Computed values

Ba$_2$Pt$_4$SnBi$_3$ [P-4m2] by r2SCAN+rVV10 -> 5p orbital population per Ba atom (occupied states) 6.0, occupied Ba 5p band center relative to the Fermi level -13.63 eV, 5d orbital population per Pt atom (occupied states) 9.2, occupied Pt 5d band center relative to the Fermi level -3.16 eV, 5s orbital population per Sn atom (occupied states) 1.6, occupied Sn 5s band center relative to the Fermi level -7.48 eV
Ba2PuHfO6 [R-3] by r2SCAN+U -> formation enthalpy -3.54 eV per atom
Ti$_2$Mn$_2$Ir$_2$GaSi [P-4m2] by r2SCAN meta-GGA -> mean Bader atomic volume of titanium 8.7 Å3, mean Bader atomic volume of manganese 11.9 Å3, mean Bader atomic volume of iridium 20.4 Å3, mean Bader atomic volume of gallium 11.8 Å3, mean Bader atomic volume of silicon 11.7 Å3
Sc3ZnC [Pm-3m] by r2SCAN meta-GGA -> L* value 76, color coordinate a* -8, b* -5, metric chroma C*$_{ab}$ 9
PdC$_{10}$N$_2$H$_8$Cl$_4$ [P-1] by r2SCAN+rVV10 -> formation energy relative to the convex hull 279 meV per atom, crystal binding energy relative to isolated atoms 4.75 eV per atom, volumetric mass density 2.12 g/cc
MnPd$_6$Au$_5$ [Cmmm] by r2SCAN meta-GGA -> volume per atom 15.9 Å3/atom
CuMoO3F2 [P21/m] by HSE06 hybrid DFT -> calculated energy band gap 4.12 eV
TaGe2 [P4/nmm] by r2SCAN meta-GGA -> wavelength at the reflectance minimum 690 nm, R$_{min}$ at the reflectivity dip 39 %
LaSc$_4$Se$_6$ [Cmcm] by r2SCAN meta-GGA -> Sc–Se nearest-neighbor distance 2.71 Å, La–Se nearest-neighbor distance 2.97 Å
Mn$_2$Pd$_7$Au$_2$ [Imm2] by r2SCAN meta-GGA -> (ρλ)_max (worst transport axis) 23.0 ×10⁻¹⁶ Ω m²
CaSc$_3$Ni$_8$ [R3m] by r2SCAN meta-GGA -> absorptive part of the interband relative permittivity at 0.5 eV 82, absorptive part of the interband relative permittivity at 0.75 eV 75, absorptive part of the interband relative permittivity at 1 eV 43, absorptive part of the interband relative permittivity at 1.25 eV 35, absorptive part of the interband relative permittivity at 1.5 eV 38, absorptive part of the interband relative permittivity at 2 eV 21
Ag$_2$PbZrCl$_8$ [P-1] by r2SCAN+rVV10 shifted to the HSE06 gap -> refractive index at 589 nm in a direction 24° from the b axis 1.98, n(589 nm) at 25° from c 2.12, refractive index for 589 nm light polarised at an angle of 37° to the a-axis 2.14